DFT results

monoclinic C₂N₃Nb₆O in Cm, No. 8 | RPA@r²SCAN | energy of mixing from Nb3CN2 and Nb3CO2 in the Amm2 structure -52.17 meV/atom